Calculated properties

crystal, symmetry, case, functional, remark, result
Ge vacancy defect near the (001) Ge/HfO2 interface, -, "3.2 Å into the germanium beneath its HfO2-covered top (001) surface (interface 1), position bonded to 4 Ge", HSE06, one site in one model, "total spin moment in charge state +3 1 μ_B; minimum Ge–Ge distance across the vacancy (q = +3) 3.60 Å; maximum on-site spin moment from Hirshfeld partitioning, on Ge, charge state +3 0.25 μ_B"
reaction AlH3(N(CH3)3)* → AlH2(N(CH3)3)* + H* on Ru(0001) precovered with 1.3 hfac per nm², -, "1.59 nm² cell, hfac: hexafluoroacetylacetonate", r2SCAN+rVV10//rev-vdW-DF2, the same calculation in rev-vdW-DF2 missed its lab check on clean surfaces' barriers; it may split as it lands, "ETS − EIS, with the adsorbed reactant as initial state 0.10 eV"
rearranged amorphous Si3N4 with F and NH, -, "one impact of a neutral 25 eV H atom, at normal incidence onto a 0 K slab, aimed 0.1 Å from the highest Si, flight line 0.69 Å from F (0.6 Å above the top) and 0.10 Å from Si (0.8 Å below the top), depth below the top host atom, heights above it negative", r2SCAN molecular dynamics, "one trajectory, not a mean; a learned potential made the glass", projectile depth after 0.1 fs -3.41 Å; projectile depth after 1 fs -2.78 Å; projectile depth after 2 fs -2.15 Å; projectile depth after 2.9 fs -1.52 Å; projectile depth after 3.9 fs -0.89 Å; projectile depth after 4.9 fs -0.30 Å
O adsorbed on Si-terminated ZrSi2(021), -, "with c < a < b, 1.6 oxygen atoms per square nanometre, most stable binding site", rev-vdW-DF2, -, O height above the topmost atoms of the clean surface 0.36 Å; d_min(O–Si) 1.72 Å; d_min(O–Zr) 2.24 Å; net Bader charge of O -1.43 e
"loss of one H atom from adsorbed CH2CNH to the Hf/N-terminated HfN(100) surface, leaving CH2CN* and H*", -, -, RPBE//rev-vdW-DF2, not checked against measurements, reaction energy with each species adsorbed separately -0.61 eV
rocksalt MgO with 6 Mg replaced by Be in a supercell of 16 formula units, -, "minimum-energy configuration among those sampled, fully optimized, P1 symmetry, a ≤ b ≤ c in pseudocubic notation", LDA, the same calculation in r2SCAN+rVV10 missed its lab check; the rock-salt cell is probably only metastable; the rock-salt cell is far from its ideal form, "soft TO mode frequency for E ∥ a 609 cm^-1; wavenumber of the soft transverse optical phonon polarised along c 118 cm^-1; a-axis soft-mode contribution normalized to the a-axis ionic dielectric constant 0.10; soft-mode fraction of the ionic dielectric tensor component ε_ion,cc 0.51"
YCoGe2, Cmcm, -, r2SCAN + Boltzmann transport, this method missed its lab check, "electrical resistivity due to phonon scattering at 673 K, current along a 42.2 μΩ-cm; phonon-limited electrical resistivity along b at 673 K 143 μΩ-cm; electron-phonon resistivity at 673 K along [001] 34.0 μΩ-cm; direction-averaged phonon-limited resistivity at 673 K 49.9 μΩ-cm"
polar orthorhombic (Pca21) HfO2 with Sc on 6.25% of the cation sites and compensating vacancies on 1.56% of the O sites, -, "(111) film at +2% biaxial strain, one quasi-random Hf30Sc2O63 cell, uniform polarization reversal with oxygen crossing the cation planes, through Pbcm", r2SCAN+rVV10, -, cell volume per cation at the saddle point 33.35 Å³; computed bandgap (at the transition state) 3.85 eV